First-principles data

DFT (r2SCAN) predicts that interstitial F in a stack of amorphous HfO2 sandwiched between TiN(001) electrodes (2.2 Å inside the electrode from interface 1, 8.6×10¹³ per cm²) (remark: one site in one model; the defect moves or rebonds away from this site; only metastable here) has a length of the F atom's shortest bond, to Ti of 2.220 Å and a Bader charge of the F atom of -0.87 e.